Calculated properties

Zn4RhSc5 (P4/mmm, No. 123) was studied in PBEsol, where its formation enthalpy equals -0.50 eV atom⁻¹.
Within r2SCAN, InAu6Ba2 (Fm-3m, No. 225) is found to have a formation enthalpy of -0.62 eV atom⁻¹.